We ran r2SCAN on intermetallic BaPdIn2 (#63) and found that its density ρ is 7.19 g/cm3, its energy relative to competing phases is -13 meV/atom, its cohesion energy is 3.42 eV per atom and its density of states at the Fermi level is 0.43 per eV per atom.